First-principles data

optB88-vdW predicts that a vanadium-for-niobium substitution in Nb₂Sr₃O₇ [I4/mmm, no. 139] (substituted fraction x = 1/4) has an electronic density of states near the Fermi level (within about 0.4 eV) of 0.229 states/eV per atom, a spin polarization near the Fermi level of 6.69 %, a cell spin magnetic moment of 2.466 μB and a maximum local spin moment of 1.823 μB.